Simulation summary

With HSE06 ΔSCF on r2SCAN+rVV10 geometries, we obtain for a surface Ti atom (bonded to 5 O, and to Br of the adsorbate; 2.4 Å below the adsorbate-free surface's top heavy atom) beside reacted HBr (split into Br (on Ti) and H (on O)) on chlorinated rutile TiO2(110), with 2.6 terminal Cl and 2.6 bridging Cl per nm² (θ = 0.87 nm⁻²) (remark: its lab check passed, but had no case like this; the substrate's Ti line converged slowly; other products may be lower; less sure, as electrons probably drifted into a level that the hole pulls down; less sure for a transition metal in a compound) a core-level Ti 2p3/2 binding-energy shift (relative to the substrate's own line) of -0.25 eV.

With PBEsol ΔSCF on r2SCAN+rVV10 geometries, we obtain for a surface Ti atom (bonded to 5 N, and to Cl of the adsorbate; 0.1 Å below the adsorbate-free surface's top heavy atom; one of 3 alike) beside intact adsorbed SiMeCl3 on bare TiN(100) (coverage 0.86 per nm²) (remark: its lab check passed, but had no case like this; at best metastable, as a reacted form is lower) a core-level Ti 2p3/2 binding-energy shift (relative to the substrate's own line) of 0.03 eV.

Calculations on a Ti atom (in C6H14O2Ti; bonded to 2 O, and to 2 O of the surface) of the adsorbed product of the step O-H* + O-Ti(OiPr)3* → (O)2Ti(OiPr)2* + iPrOH (earlier: Ti(OiPr)4 binds at O-H and loses OiPr as iPrOH) on amorphous InGaZnO$_4$ surface with OH at an areal density of 6.9 nm⁻² (θ = 0.86 nm⁻²) with r2SCAN ΔSCF on r2SCAN+rVV10 geometries (remark: not checked against measurements; one small patch, and a learned potential made the glass; the surface is metastable, as it has a lower form; the product may have lower forms; less sure for a transition metal in a compound) yield a core-level Ti 2p3/2 binding-energy shift (relative to Ti bonded to 4 O in gaseous Ti(OiPr)4) of -0.53 eV, an initial-state part of the Ti 2p3/2 shift (relative to Ti bonded to 4 O in gaseous Ti(OiPr)4) of 0.21 eV and a final-state (screening) part of the Ti 2p3/2 shift (relative to Ti bonded to 4 O in gaseous Ti(OiPr)4) of -0.74 eV.

With r2SCAN ΔSCF on r2SCAN+rVV10 geometries, we obtain for a Ti atom (bonded to 4 N, and to 2 O of the surface) of intact adsorbed Ti(NMe2)4 on Mo(110)-(2×1) with 0.5 ML of O in threefold hollow sites (θ = 0.89 nm⁻²) (remark: not checked against measurements; at best metastable, as a reacted form is lower; less sure for a transition metal in a compound) a core-level Ti 2p3/2 binding-energy shift (relative to Ti bonded to 4 N in gaseous Ti(NMe2)4, after adding the adsorbate-free surface's work function) of 0.08 eV, an initial-state part of the Ti 2p3/2 shift (relative to Ti bonded to 4 N in gaseous Ti(NMe2)4, after adding the adsorbate-free surface's work function) of 2.83 eV and a final-state (screening) part of the Ti 2p3/2 shift (relative to Ti bonded to 4 N in gaseous Ti(NMe2)4, after adding the adsorbate-free surface's work function) of -2.75 eV.

Calculations on a surface Ti atom (bonded to 8 Si, and to Se of the adsorbate; level with the adsorbate-free surface's top heavy atom) beside intact adsorbed H2Se on bare C54-phase TiSi$_2$(001) (θ = 0.64 nm⁻²) with PBEsol ΔSCF on r2SCAN+rVV10 geometries (remark: its lab check passed, but had no case like this; the thin slab distorts; the surface is metastable, as it has a lower form; at best metastable, as a reacted form is lower) yield a core-level Ti 2p3/2 binding-energy shift (relative to the substrate's own line) of 0.44 eV.

With HSE06 ΔSCF on r2SCAN+rVV10 geometries, we obtain for a Ti atom (in C6H18N3Ti; bonded to 3 N, and to Ge of the surface) of the adsorbed product of the step Ti(NMe2)4 → Ti(NMe2)3* + NMe2* on bare (100)-oriented germanium surface with asymmetric dimers in a primitive (2×2) pattern (θ = 0.78 nm⁻²) (remark: not checked against measurements; the product may have lower forms; less sure, as electrons probably drifted into a level that the hole pulls down; less sure for a transition metal in a compound) a core-level Ti 2p3/2 binding-energy shift (relative to Ti bonded to 4 N in gaseous Ti(NMe2)4) of -0.36 eV.